DFT results

amorphous In-Ga oxide (In:Ga = 1:5), Ga atom (bonded to 5 O; 3.57 Å from the defect) at interstitial H (charge -1; as H on metal; nearest metals Ga at 1.5 Å, Ga at 2.7 Å, Ga at 2.8 Å, Ga at 2.9 Å and Ga at 3.1 Å) by r2SCAN (remark: such values missed their lab check; a learned potential made the glass; usually not the lowest form at this charge) => ⁷¹Ga QCC (C_Q) 19.7 MHz, asymmetry η$_Q$ of the quadrupole coupling tensor 0.10
potassium tantalate (KTaO$_3$) [Pm$\bar{3}$m, no. 221], cubic perovskite structure by RPBE => length of lattice vector a 4.055 Å; vs measured: a = 3.98 Å (cubic)